| Crystal | Space group | Case | Theory | Remark | Result |
|---|---|---|---|---|---|
| Cu(111) (clean surface) | - | reaction SiMe(NMe2)3 → SiMe(NMe2)2* + NMe2* (SiMe(NMe2)3 = tris(dimethylamino)(methyl)silane), 0.88 nm² cell, gas at 10 Pa | transition-state theory on optB88-vdW//r2SCAN+rVV10 | r2SCAN+rVV10 missed its lab check on sticking probabilities; crowded by its periodic images; the product can fall back, so it assumes a further step that takes 1 s; with estimated vibrations | lg(r<sub>net</sub> / s⁻¹) per site, competing pathways excluded, T = 150 °C -11.3; lg(r<sub>net</sub> / s⁻¹) per site, competing pathways excluded, T = 250 °C -11.8; lg(r<sub>net</sub> / s⁻¹) per site, competing pathways excluded, T = 350 °C -12.2; lg(r<sub>net</sub> / s⁻¹) per site, competing pathways excluded, T = 450 °C -12.5 |
| Bi-substituted m-phase ZrO<sub>2</sub> (P21/c) with a Bi cation fraction of 6.25% and a compensating O-vacancy fraction of 1.56% | - | stress-free, one quasi-random Zr30Bi2O63 cell | r²SCAN | not checked against measurements | total energy relative to the ferroelectric orthorhombic phase (Pca21) -30.9 meV per formula unit |
| amorphous multicomponent oxide with In, Ga and Zn cations in a mole ratio of 2:2:1 | - | Zn atom (bonded to 5 O; 3.62 Å from the defect) at interstitial H (charge +1; as a hydroxyl; nearest metals Ga at 2.5 Å, Zn at 2.6 Å, In at 2.8 Å, In at 2.8 Å and In at 3.0 Å) | r²SCAN | not checked against measurements; a learned potential made the glass; without the cell's charged background, about 0.2 eV higher per unit of positive charge; with the core hole its sign may differ | initial-state contribution to the Zn 1s binding energy shift from the average over Zn atoms in the defect-free film 0.14 eV; initial-state Zn 1s core-level binding energy shift relative to the same atom in the defect-free structure 0.00 eV |
| InGaZnO<sub>4</sub> (amorphous) | - | Ga atom (bonded to 4 O; 2.92 Å from the defect) at interstitial H (charge -1; as a hydroxyl; nearest metals Ga at 2.5 Å, Ga at 2.5 Å, Ga at 2.8 Å, Ga at 2.9 Å and In at 3.0 Å) | r²SCAN | such values missed their lab check; a learned potential made the glass; metals trap two of the electrons, and in HSE06 such forms are almost never as stable as charge +1; includes a lasting rearrangement of the glass; the sign means little, as η is near 1 | NQCC C_Q for Ga-71 13.0 MHz; EFG asymmetry parameter η 0.98 |
| α-GaN | - | Li<sub>Ga</sub> center, charge 0, spin 1, about Cs symmetry, nucleus: N with 3 Ga at 1.95 Å and 1 Li at 2.33 Å, with the most spin, mean of 2 alike | DD-PBE0 on HSE06 geometries | - | ¹⁴N Fermi contact hyperfine constant 11.7 MHz; dipolar hyperfine coupling T of ¹⁴N (A∥ = A<sub>iso</sub> + 2T) 16.6 MHz; ¹⁴N NQCC 3.88 MHz; ∫(ρ↑ − ρ↓) dV over the atom's Voronoi cell 0.714 electrons |
| an isolated pair of neutral F and Tl atoms | - | lowest electronic state found, classical scattering by the repulsive part of the potential, by centre-of-mass energy | scalar-relativistic CCSD(T) | not checked against measurements | elastic momentum-transfer cross section Q<sub>m</sub> at 100 eV 3.48 Å²; elastic momentum-transfer cross section Q<sub>m</sub> at 300 eV 2.10 Å²; elastic momentum-transfer cross section Q<sub>m</sub> at 1000 eV 1.08 Å²; elastic momentum-transfer cross section Q<sub>m</sub> at 3000 eV 0.528 Å² |
| an extra Cl atom in amorphous WSi2 | - | in one cell, at the most stable site, with nearby atoms W 2.36, W 2.40, Si 2.82 Å away, without zero-point energy | r²SCAN | not checked against measurements; a site's energy may be too low, if the glass itself settled; a most stable site has a host atom moved to another place, and a lower one may have been missed; a learned potential made the glass | solution energy per atom at the most stable site relative to Cl<sub>2</sub> gas 0.33 eV |
| unsupported 2-cation-layer slab model of the brookite TiO<sub>2</sub> (001) surface | - | indexed on a 9.2 × 5.4 × 5.1 Å cell, bare | r2SCAN+rVV10 | not checked against measurements; the film left that phase as it relaxed, and what it became depends on the search | half the slab's total excess 2D stress along the 5.44 Å lattice vector (tensile positive) -1.22 N/m; excess stress per surface transverse to the 5.44 Å cell edge (positive values tensile) -0.70 N/m; absolute off-diagonal in-plane component of the excess stress tensor per face, with one axis along the 5.44 Å cell edge 0.01 N/m |
| PdScZn | Cmcm, No. 63 | r2SCAN structure, axes a < c < b | HSE06 + Boltzmann transport with a constant mean free path | the same calculation in r2SCAN missed its lab check; the mean Hall coefficient's sign depends on the scattering that is assumed | ordinary low-field Hall coefficient R<sub>H</sub> for B ∥ a at 295 K (negative for electrons) 0.632 ×10⁻¹⁰ m³/C; ordinary R<sub>H</sub> at 295 K (H ∥ b, low-field limit, negative if electron-like) 0.255 ×10⁻¹⁰ m³/C; ordinary weak-field Hall coefficient at 295 K with the field along the c axis (negative for electron-like carriers) 0.317 ×10⁻¹⁰ m³/C; direction-averaged initial slope dρ_H/dB of the ordinary Hall resistivity at 295 K (negative if electron-like) 0.401 ×10⁻¹⁰ m³/C |
| gas-phase dissociative ionization e⁻ + SnMe2(CF3) → SnMe(CF3) + CH3⁺ + 2 e⁻ | - | - | B2GP-PLYP-D3(BJ)//ωB97X-D3(BJ) | not checked against measurements | thermochemical threshold at 0 K 11.29 eV |
| zircon-type HfO<sub>4</sub>Si | - | Mo<sub>Si</sub> center, in the growth that favours it most, with chemical potentials relative to the elements of -2.09 eV for Mo and -5.05 eV for Si | r2SCAN with HSE06 band edges | not checked against measurements | defect formation energy E^f for a mid-gap Fermi level 2.65 eV |
| dissociative electron attachment to gas-phase CFBrI<sub>2</sub> yielding Br⁻ and CFI<sub>2</sub> | - | - | r2SCAN-D4//ωB97X-D3(BJ) | not checked against measurements | thermochemical threshold at 0 K -1.02 eV |
| hydroxylated α-cristobalite SiO<sub>2</sub>(101) (4.9 OH/nm², single silanols) | - | etch step (*O)3Sn(OH) + HCl(g) → (*O)3SnCl + H2O(g) (HCl replacing OH; Sn in place of the reacting Si atom), 1.63 nm² cell | r2SCAN+rVV10 | the saddle covers only a later part of the step; so low a frequency is only rough | lower bound on the imaginary frequency of the transition state 83 cm^-1 |
| an isolated pair of neutral P and Rh atoms | - | lowest electronic state found, relative to the separate atoms | scalar-relativistic MP2 | not checked against measurements | pair potential V(r) at r = 0.5 Å 1246.4 eV; pair potential V(r) at r = 0.6 Å 712.1 eV; pair potential V(r) at r = 0.7 Å 432.2 eV; pair potential V(r) at r = 0.8 Å 268.8 eV; pair potential V(r) at r = 0.9 Å 163.1 eV; pair potential V(r) at r = 1 Å 97.10 eV |
| gas-phase reaction NbI5 + NH3 → NbI4(NH2) + HI | - | - | transition-state theory on ωB97M-V | not checked against measurements; the barrier from the reactants' complex may be much higher | log10 of the pseudo-first-order rate constant in s⁻¹ at 100 Pa of co-reactant and 200 °C -2.1; log10 of the pseudo-first-order rate constant in s⁻¹ at 100 Pa of co-reactant and 300 °C -1.3; log10 of the pseudo-first-order rate constant in s⁻¹ at 100 Pa of co-reactant and 400 °C -0.8 |
| 4H-CSi | - | Pt<sub>Si</sub> center, in its lowest form at each charge | r²SCAN | not checked against measurements | algebraically smallest eigenvalue of P<sub>ij</sub>, the elastic dipole tensor, in the -1 charge state with E<sub>F</sub> at the valence-band edge (positive if the crystal expands) 9.4 eV; P<sub>2</sub> (principal elastic dipole components ordered P<sub>1</sub> ≤ P<sub>2</sub> ≤ P<sub>3</sub>, positive = expansive), q = -1, E<sub>F</sub> = E<sub>VBM</sub> 9.4 eV; highest principal component of the elastic dipole tensor, P<sub>max</sub> (charge state -1, Fermi level at the valence band maximum, positive for expansion of the host) 14.7 eV |